- ZrFe4B4 (space group P42/nmc): r²SCAN largest local spin moment inside an integration sphere 0.91 Bohr magnetons, average spin splitting within 1 eV below the valence band maximum 0.035 eV, mean spin splitting ⟨ΔEs⟩ of the empty bands (lowest 1 eV) 0.058 eV, max. current spin polarization P_max 15 %, relative energy of the lowest-lying non-altermagnetic spin structure (lowest altermagnet taken as zero) 0.0 meV per magnetic atom
- Y2Pd3AgSi4 (space group P-4m2): r²SCAN interband ε2 at 0.5 eV 31, interband ε2 at 0.75 eV 30, interband ε2 at 1 eV 24, interband ε2 at 1.25 eV 24, interband ε2 at 1.5 eV 16, interband ε2 at 2 eV 13
- rhombohedral Ba7Ge(BO3)6 (space group R-3): r²SCAN absolute value of the nuclear quadrupole coupling constant of boron 2.50 MHz, maximum boron nuclear quadrupole resonance (NQR) frequency 1.28 MHz
- tetragonal Y2PdCu3Ge4 (space group P-4m2): r²SCAN (remark: metallic, and in good metals electrons carry most of the heat) B/G 3.16, longitudinal elastic wave velocity (vl) 4.64 km/s, transverse sound velocity 2.19 km/s, average speed of sound 2.47 km/s, Debye temperature TD 285 K, κph,min 0.75 W/(m·K)
- tetragonal YAg5Cl8 (space group I-4): r²SCAN VB1–VB2 splitting 0.17 eV
- Cs2Pu(PO4)2 (space group P-3m1): r²SCAN+U magnetic moment 0.0 μ_B/atom
- hexagonal LaIrAs (space group P63/mmc): r²SCAN bare Drude plasma energy 4.39 eV, minimum principal-axis bare plasma energy ħω_p,min 2.97 eV, lowest volume plasmon energy Ep 13.98 eV, solar-weighted absorptance of an optically thick sample 48 %, visible light transmittance of a 10 nm film 39 %, bandwidth of hyperbolic dispersion 0.00 eV
- triclinic C16H11N3 (space group P-1): r²SCAN+rVV10 incompressibility 12 GPa